Simulation summary

* melt-quenched amorphous InGaZnO4 (quench rate 270 K/ps), metal atom (of those within 4 Å) whose 1s level changes most at interstitial H (charge +1): HSE06 on r²SCAN geometries (remark: such values missed their lab check; a learned potential made the glass; some sites include a lasting rearrangement of the glass) size of the quadrupole coupling C_Q of ⁷¹Ga (mean over 14 sites where that is Ga) 17.2 MHz, size of the quadrupole coupling C_Q of ⁷¹Ga (lowest of 14 sites where that is Ga) 6.6 MHz, size of the quadrupole coupling C_Q of ⁷¹Ga (highest of 14 sites where that is Ga) 29.3 MHz, scatter (1σ) of the size of the quadrupole coupling C_Q of ⁷¹Ga (over 14 sites where that is Ga) 7.0 MHz, size of the quadrupole coupling C_Q of ⁷¹Ga (mean over the 10 sites where it's bonded to 4 O) 17.2 MHz, size of the quadrupole coupling C_Q of ⁷¹Ga (mean over the 4 sites where it's bonded to 5 O) 17.3 MHz
* reaction Hf(NH2)CpCl2* → HfCpCl2* + NH2* on Hf/N-terminated HfN(100): harmonic transition-state theory on r²SCAN+rVV10//rev-vdW-DF2 (remark: the same calculation in rev-vdW-DF2 missed its lab check on barriers) log10 of the forward rate constant in s⁻¹ (200 °C) 3.6, log10 of the forward rate constant in s⁻¹ (300 °C) 5.3, log10 of the forward rate constant in s⁻¹ (400 °C) 6.4, log10 of the backward rate constant in s⁻¹ (300 °C, per site at unit coverages) 10.2
* α-quartz SiO2, sulfur–lithium defect pair (S_{O}–Li_{i}), net spin 1 μB at charge 0 and 0 μB at charge -1: DD-r²SCAN (remark: one charge is never the lowest (negative U); such barriers missed their lab check, and real ones can be far lower) classical capture barrier from the configuration-coordinate curves (electron capture at charge 0) 0.31 eV, Marcus capture barrier (electron capture at charge 0) 0.13 eV
* model 2 of the SiO2/Si(001) interface, Si dangling bond (backed by three Si, a centre of the Pb family) with added H near the interface, 1.3 Å into the Si from interface 2: r2SCAN (remark: one site in one model; a lower structure may be missing; the same calculation in HSE06 missed its lab check) binding energy (positive if bound) relative to interstitial H 7.0 Å into the Si (Fermi level at the VBM of Si) 2.11 eV, binding energy (positive if bound) relative to interstitial H 7.0 Å into the Si (Fermi level at mid-gap of Si) 2.48 eV, binding energy (positive if bound) relative to interstitial H 7.0 Å into the Si (Fermi level at the CBM of Si) 2.16 eV
* the reactant complex of the gas-phase reaction Hf(CH3)2Cp2 + HOSiH2OSiH2OH → Hf(OSiH2OSiH2OH)(CH3)2Cp + CpH, singlet; path: direct proton transfer from the second OH; second reactant: a molecular model of a pair of neighbouring silanols; surface modeled: silica: PW6B95-D3(BJ)//ωB97X-D3(BJ) (remark: not checked against measurements) enthalpy at 298 K relative to the separated reactants -29.6 kJ/mol
* amorphous HfO2 surface with 6.7 OH groups per nm², band of the bend of OH bonded to two Hf (the highest in wavenumber of 5 such; one mode per cell) at the reacting site before the step O-HfCl3* + H2O → O-HfCl2(OH)* + HCl (earlier: HfCl4 binds at O-H and loses Cl as HCl), 1.2 nm² cell: r²SCAN+rVV10 (remark: such values missed their lab check in r2SCAN+rVV10; one small patch, and a learned potential made the glass) harmonic wavenumber 1320 cm-1, harmonic wavenumber with D in place of H 955 cm-1
* a free-standing (101) film of 3 cation layers cut from tetragonal (P42/nmc) Hf0.5Zr0.5O2, indexed on a 3.6 × 3.6 × 5.2 Å cell, Hf and Zr in alternate planes, with 4 × (O replaced by 2 F) on each face per 45 Å² cell: HSE06 on r²SCAN+rVV10 geometries (remark: not checked against measurements; it may have no barrier to the lower form; only metastable; the k-mesh can miss a band edge) electron affinity (from the bulk band edge, face with the higher vacuum level) 5.43 eV, electron affinity (from the bulk band edge, face with the lower vacuum level) 5.37 eV
* SiH4(a) → SiH3(a) + H(a) on the Mo(321) surface with a preadsorbed silicon density of 5.4 atoms/nm², 1.11 nm² cell: rev-vdW-DF2 (remark: not checked against measurements; an adsorbed state may be short-lived; it may split as it lands) reaction energy (each species adsorbed separately) -0.98 eV
* bare Cu(111) surface, surface Cu atom (bonded to 9 Cu, and to Cl and Mo of the adsorbate; 0.2 Å above the adsorbate-free surface's top heavy atom; one of 2 alike) beside the adsorbed product of the step MoO2Cl2 → MoOCl2* + O*, coverage 1.14 per nm²: RPBE ΔSCF on r²SCAN+rVV10 geometries (remark: its lab check passed, but had no case like this; not fully relaxed in its magnetic state; the product may have lower forms) core-level Cu 2p3/2 binding energy (from the Fermi level, calibrated to one measured line) 932.59 eV, core-level Cu 2p3/2 binding-energy shift (relative to the substrate's own line) -0.22 eV
* rhombohedral MoS2, hydrogen at the sulfur position (H_{S}), on the 3a site with 3 Mo neighbours at a mean 2.40 Å: DD-RSH-CAM (remark: a charge may not be stable; this method missed its lab check) transition level above valence band (+1/0) 0.11 eV, transition level below conduction band (+1/0) 1.21 eV
* alpha-GaN, iron–tin defect pair (Fe_{Ga}–Sn_{Ga}), charge +1, spin 5/2, about Cs symmetry, nucleus: Fe with 4 N at 1.95 to 1.99 Å, part of the defect and with the most spin: PBEsol on HSE06 geometries (remark: transition-metal guests' couplings missed their lab check; the orbital term is left out, and may be large) isotropic ⁵⁷Fe hyperfine coupling a -11.1 MHz, axial ⁵⁷Fe hyperfine coupling b (A∥ = a + 2b) 0.04 MHz
* cubic Sc2O3 [Ia-3], F migration by the vacancy mechanism, path: the lowest for long-range travel, on O's site, paired with a vacancy of O, charge +1: HSE06 (remark: a rival form or path lies close; not checked against measurements) migration volume (positive if pressure raises the barrier) 2.5 Å³, slope of the migration barrier with tensile biaxial strain in the (001) plane (minimum over orientations) -108 meV/%, slope of the migration barrier with tensile biaxial strain in the (001) plane (maximum over orientations) 67 meV/%, slope of the migration barrier with tensile strain under uniaxial stress along [110] (minimum over orientations) -55 meV/%, slope of the migration barrier with tensile strain under uniaxial stress along [110] (maximum over orientations) 41 meV/%
* zircon-type HfSiO4, palladium at the silicon position (Pd_{Si}): HSE06 distance from the Pd atom to its nearest neighbour, O (charge -2) 1.88 Å, displacement of the Pd atom from the lattice site (charge -2) 0.68 Å, distance from the Pd atom to its nearest neighbour, O (charge -3) 1.95 Å, displacement of the Pd atom from the lattice site (charge -3) 0.85 Å, distance from the Pd atom to its nearest neighbour, O (charge -4) 1.98 Å, displacement of the Pd atom from the lattice site (charge -4) 0.86 Å
* substrate-free ZrO2 film 6 cation layers thick, cut parallel to the (100) plane of the non-polar Pbcn crystal, indexed on a 5.0 × 5.6 × 5.2 Å cell, with 1 × (O replaced by NH) on each face per 29 Å² cell: PBEsol on r²SCAN+rVV10 geometries (remark: not checked against measurements) energy of the crystal that it was cut from relative to the bulk monoclinic (P21/c) phase 159.5 meV per cation
* amorphous In-Zn-O with In:Zn = 1:2, mean spectrum of 8 random O atoms, defect-free, quenched sample 1, 1 eV broadening, energy scale calibrated to ZnO's measured peak: r²SCAN with a full core hole (remark: such values missed their lab check; a learned potential made the glass) onset of the O K-edge absorption (where the cross-section reaches 0.25 Mb) 531.60 eV, centroid of the O K-edge absorption (over 528 to 548 eV) 538.38 eV, peak energy of the O K-edge absorption (1st of 2 peaks) 534.2 eV, peak energy of the O K-edge absorption (2nd of 2 peaks) 537.0 eV
* Ru(0001) with 0.25 ML of O in hcp hollows, (2×2), band of the symmetric Ru-C stretch of CH bonded to two C and Ru (one mode per cell) at the reacting site after the step RuCp2 → C10H9Ru* + H* (RuCp2 dissociates at a C-H bond of a ring), 1.0 nm² cell: PBEsol (remark: the product may have lower forms) mean length of the stretching bonds 2.170 Å